DFT results

Formula	Symmetry	System	Theory	Result
sodium zirconium chloride	No. 148	nanosheet, 4 layers thick	HSEsol	electron affinity χ 4.00 eV
Y8AuGe5	I-4	-	HSE06 hybrid DFT	density of states within about 0.4 eV of the Fermi energy 0.395 states/eV per atom
W₂V₂TaSi₁₀	No. 139	silicon-site germanium (next to 5 Si, 4 V and 1 W), 10% Ge doping	HSE06 hybrid DFT	density of states within about 0.4 eV of the Fermi energy 0.218 states/eV per atom
NiPd₂Sb₆	No. 162	-	r2SCAN meta-GGA	computed electronic band gap 0.00 eV